{"compound": "Cu₂HgBr₂I₂", "space_group": "P1, triclinic", "method": "evGW@r2SCAN", "calculated VBM–CBM gap [eV]": 1.76}
{"compound": "Ga3AlN3As", "space_group": "P3m1", "method": "SCAN+rVV10", "average DOS within approximately ±0.2 eV of the Fermi level [states/eV per atom]": 0.101}
{"compound": "BaSr₃Te₄", "space_group": "P4/mmm, tetragonal", "method": "MACE-MPA-0 (machine-learned potential)", "stiffness matrix element C44 [GPa]": 15.21, "Voigt-Reuss-Hill Poisson ratio ν_VRH": 0.238, "vL (polycrystal) [km s⁻¹]": 3.560, "transverse wave speed cT in a polycrystalline solid [km s⁻¹]": 2.089, "Debye temperature from elastic wave velocities [K]": 202.3}
{"compound": "Ru₅GeSi₄", "space_group": "P4/mmm, tetragonal", "method": "DFT (LDA)", "remark": "doubtful: it includes the strain energy of another functional's geometry", "ΔHf [eV atom⁻¹]": -0.61}